Computed values

r2SCAN+rVV10 run on Pca2₁ HfO2 with 6.25% Sc on cation sites, compensated by vacancies on 1.56% of O sites, (001) film, +2% epitaxial strain, one Hf30Sc2O63 SQS supercell finished: mean bond length at O sites = 2.140 Å